Calculations on Al on Hf's site next to Ta on Hf's site in HfO2 (Pca21) (charge -1, spin 1/2, about C1 symmetry, nucleus: Hf with 7 O at 2.02 to 2.28 Å, 3.42 Å from the atom with the most spin) with DD-PBE0 on HSE06 geometries (remark: hardly checked against measurements for such a metal; the electron may be partly the host's own; the isotropic part lacks core polarization) yield a ¹⁷⁷Hf Fermi contact hyperfine interaction of 13.1 MHz and a ¹⁷⁷Hf dipolar HFC A_dip (A∥ = A_iso + 2A_dip) of 0.37 MHz.